Task: estimate the PBEsol on HSE06 geometries result for a Si_i center in 4H-SiC (4H polytype, charge -1, spin 1/2, about C1 symmetry, nucleus: C with 4 Si at 1.79 to 1.94 Å, 1.85 Å from the atom with the most spin) (remark: this charge is never the stable one).
Answer: ¹³C isotropic hyperfine parameter a_iso 17.2 MHz, b(¹³C) (where A∥ = a + 2b) 3.12 MHz and integrated spin magnetization in the atom's Voronoi volume 0.033 electrons

Task: estimate the PBEsol on HSE06 geometries result for a C_O center in baddeleyite (ZrO2) (charge +3, spin 1/2, on the O site with 3 Zr at a mean 2.09 Å, about C1 symmetry, nucleus: C with 2 O at 1.38 to 1.39 Å and 3 Zr at 2.33 to 2.64 Å, part of the defect and with the most spin).
Answer: ¹³C isotropic hyperfine parameter a_iso 69.4 MHz, b(¹³C) (where A∥ = a + 2b) 48.2 MHz and integrated spin magnetization in the atom's Voronoi volume 0.456 electrons

Q: What does DD-PBE0 on HSE06 geometries give for the (N_O + C_O) complex in monoclinic HfO2 (charge 0, spin 1/2, on the O site with 4 Hf at a mean 2.20 Å and the O site with 3 Hf at a mean 2.08 Å, about C1 symmetry, nucleus: C with 1 N at 1.46 Å and 3 Hf at 2.14 to 2.31 Å, part of the defect and with the most spin) (remark: this charge is never the stable one)?
A: The ¹³C isotropic hyperfine parameter a_iso is 56.0 MHz, the b(¹³C) (where A∥ = a + 2b) is 51.0 MHz and the integrated spin magnetization in the atom's Voronoi volume is 0.589 electrons.

Task: estimate the PBEsol on HSE06 geometries result for a C_Si center in alpha-quartz SiO2 [P3_221] (charge +1, spin 1/2, about C1 symmetry, nucleus: C with 3 O at 1.27 to 1.28 Å, part of the defect, 2.48 Å from the atom with the most spin).
Answer: ¹³C isotropic hyperfine parameter a_iso -0.09 MHz, b(¹³C) (where A∥ = a + 2b) 0.92 MHz and integrated spin magnetization in the atom's Voronoi volume -0.001 electrons

Task: estimate the PBEsol on HSE06 geometries result for interstitial C next to interstitial O in diamond cubic Si [Fd-3m] (charge +1, spin 1/2, about Cs symmetry, nucleus: C with 3 Si at 1.79 to 1.82 Å, part of the defect and with the most spin) (remark: sensitive to the k-mesh; rough, as it's sensitive to the k-mesh).
Answer: ¹³C isotropic hyperfine parameter a_iso 15.4 MHz and b(¹³C) (where A∥ = a + 2b) 18.6 MHz

Task: estimate the DFT-HSE06 result for the (V_C + As_C) complex in diamond (C) (charge 0, spin 1/2, about C2h symmetry, nucleus: C with 4 C at 1.54 to 1.56 Å, 2.47 Å from the atom with the most spin, mean of 4 alike).
Answer: ¹³C isotropic hyperfine parameter a_iso 6.58 MHz, b(¹³C) (where A∥ = a + 2b) 1.80 MHz, integrated spin magnetization in the atom's Voronoi volume 0.012 electrons, s contribution to the site's PAW-sphere spin magnetisation 0.001 electrons and p-projected spin magnetization within the atom's PAW sphere 0.009 electrons

Task: estimate the DFT-HSE06 result for C on N's site in Si2N2O [Cmc21] (charge 0, spin 1/2, about C1 symmetry, nucleus: C with 3 Si at 1.80 to 1.81 Å, part of the defect and with the most spin).
Answer: ¹³C isotropic hyperfine parameter a_iso 58.0 MHz, b(¹³C) (where A∥ = a + 2b) 67.0 MHz, integrated spin magnetization in the atom's Voronoi volume 0.797 electrons, s contribution to the site's PAW-sphere spin magnetisation 0.021 electrons and p-projected spin magnetization within the atom's PAW sphere 0.374 electrons

Q: What does DFT-HSE06 give for interstitial C in wurtzite AlN [P63mc] (charge +3, spin 1/2, about C3v symmetry, nucleus: C with 3 N at 1.46 to 1.47 Å and 3 Al at 2.24 to 2.25 Å, part of the defect and with the most spin) (remark: this charge is never the stable one; a lower, rearranged state exists)?
A: The ¹³C isotropic hyperfine parameter a_iso is 278 MHz, the b(¹³C) (where A∥ = a + 2b) is 57.5 MHz, the integrated spin magnetization in the atom's Voronoi volume is 0.515 electrons, the s contribution to the site's PAW-sphere spin magnetisation is 0.046 electrons and the p-projected spin magnetization within the atom's PAW sphere is 0.292 electrons.